Simulation summary

Compound  Symmetry  Case  Theory  Remark  Result  measured
Sr3TiO5  I4/mcm  gap: own, wavelength: 589, thickness: 500  r²SCAN with independent particles and r²SCAN's gap  -  polarization anisotropy of the absorption onset 0.11 eV; abs. coeff. (589 nm) 0.00 per μm; theoretical maximum solar cell efficiency for a film 500 nm thick 0.4 %; IPA optical dielectric constant 3.89; Abbe value 24.6  -
tetragonal ThCr2Si2C  P4/mmm  -  PBEsol  the magnetic order is undecided  maximum local magnetic moment 0.24 μB; spontaneous magnetization 0.00 T; magnitude of the spin polarization at the Fermi level 0.00 %; ferromagnetic stabilization energy relative to the lowest competing magnetic order -2 meV per magnetic atom  -
CuZn2AlS4  I-42m  -  r²SCAN, for one domain at 0 K  -  magnitude of the longitudinal piezoelectric coefficient d_33 along c 0.0 pC/N  -
tetragonal BaAu3Ga4  P4/mmm  -  Meep, on r²SCAN  -  photomask dense-line image contrast 94.4 %; two-pitch best-focus delta of the mask 13.1 nm  -
C16 Zr2Ni  -  -  PBEsol  -  bulk resistivity at room temperature 68.4 uOhm cm  -
tetragonal Sr3GeO5 (101) surface  I4/mcm  -  r²SCAN  -  ionization energy 4.58 eV  -
trigonal Sc3GeS2  P-3m1  -  r²SCAN  -  magnetic moment per atom 0.00 Bohr magnetons per atom  -
Cu2MgSiS4  Pmn21  -  r²SCAN  -  largest eigenvalue of κ_lat (r2SCAN, phonon BTE, T = 300 K) 5.33 W/mK; κ_L(isotopically pure)/κ_L(natural) − 1 (r2SCAN, 300 K) 0.56 %  -
Cs4HfO4  P21/c  gap: own, wavelength: 532, thickness: 500  r²SCAN with independent particles and r²SCAN's gap, where absorption reaches 1 per μm  by direct transitions alone, 0.80 eV above the indirect gap  optical absorption edge taken at α = 1 μm⁻¹ 4.18 eV  -
trigonal TaCo3Ga2  P-3m1  wavelength: 555, thickness: 200  PBEsol  -  lowest plasma energy E_p over electric-field directions 1.96 eV; intermediate-to-maximum principal plasma frequency ratio 0.87; 555 nm reflectivity 52 %; −ε_1/ε_2 at 555 nm 0.00; lightness L* 77; a* value -2  -
tetragonal copper magnesium tin sulfide (Cu2MgSnS4)  I-42m  -  HSE06  -  theoretical E_g^dir 1.51 eV  band gap 1.6 eV
2H-moly disulfide  P63/mmc  -  a thermal average over PBEsol's bands (fitted to HSE06's, with spin-orbit coupling)  -  conduction-band conductivity mass m*_σ based on HSE06 band energies 0.634 m_e  -
monoclinic ScV2O6  Cm  -  HSE06, on the structure from r²SCAN+U  -  ε_∞ (HSE06) 4.10  -
rhombohedral Ca3SnSe4  R-3m  temperature: 600, bands: hse06, carriers: holes, doping: 19  AMSET without the carriers' screening of phonons (r²SCAN's bands fitted to HSE06's, with spin-orbit coupling)  -  hole mobility at 600 K (AMSET) 3 cm²/Vs; AMSET hole mobility along the second-best axis at 600 K 2 cm²/Vs; relative contribution of polar optical phonons to hole scattering in the pure crystal at 600 K 100 %; hole POP scattering rate at 600 K (undoped crystal) 586.4 per ps; hole drift mobility μ computed using AMSET at a carrier density of 10¹⁹ cm⁻³ and 600 K 3 cm²/Vs; hole conductivity σ_p from AMSET (10¹⁹ holes/cm³, 600 K) 4 S/cm  -
Cs4BaI5  R-3m  -  r²SCAN  -  charge-current spin polarization P_j (majority spin positive) 0.00 %; smallest principal value of the plasma frequency tensor 0.13 eV; largest principal value of the plasma frequency tensor 1.88 eV; product of bulk resistivity and electron mean free path 85.3 10⁻¹⁶ Ω m²; ρλ figure of merit along the optimum axis 57.1 10⁻¹⁶ Ω m²; root mean square Fermi velocity 4.03 10⁵ m/s  -
tetragonal Mn6AlSi  P4/mmm  -  r²SCAN+DMFT at 600 K with a fixed double counting, paramagnetic, with an assumed rate for phonons  -  ρ_DMFT(600 K) 124 uOhm cm; paramagnetic DMFT Seebeck coefficient at 600 K 6 μV/K  -
cubic Au3HfTe4  P-43m  -  r²SCAN  -  formation energy from the elements -0.39 eV atom⁻¹  -
cubic Cs2HgAsBr6  Fm-3m  -  G0W0 from r²SCAN  -  reduction in band dispersion at E_F by G₀W₀ corrections to r²SCAN -1 %; occupied bandwidth from G₀W₀ on top of r²SCAN 7.30 eV; G0W0 quasiparticle weight at the Fermi level (r2SCAN starting point) 0.679  -
orthorhombic C4N6  Cmce  -  HSE06  -  theoretical bandgap 2.99 eV  -
ZrIr  Cmcm  -  r²SCAN, from the Fermi surface  -  direction-averaged plasma frequency 4.26 eV  -
hexagonal HfMoP  P-62m  -  r²SCAN  -  volume 15.6 Å^3/atom  -
ullmannite-type NiSbSe (211) surface  -  ISPIN = 1  r²SCAN  -  surface energy 0.65 J m⁻²  -
trigonal LiSb4Te7  P-3m1  wavelength: 750, thickness: 10  r²SCAN+rVV10  -  colour coordinate b* -1; C* 1; integrated solar absorptance A_sol of an optically flat surface 43 %; luminous transmittance in daylight (10 nm film) 10 %; width of the photon-energy interval showing hyperbolic behaviour 0.00 eV; ΔR between polarizations at 750 nm 1 points  -
orthorhombic Hf2ZrN4  Cmcm  -  Boltzmann equation in r²SCAN  -  off-diagonal share of the lattice thermal conductivity at room temperature from r2SCAN Boltzmann transport 3.86 %; highest-to-lowest directional ratio of lattice thermal conductivity κ_l at room temperature obtained by solving the BTE with r2SCAN force constants 2.39; κ_lat along the lowest-conductivity axis (T = 300 K, r²SCAN) 8.22 W/mK; mean relative phonon linewidth at room temperature (BTE, r2SCAN) 1.66 %; average κ_L at room temperature (BTE, r2SCAN) 12.49 W/mK  -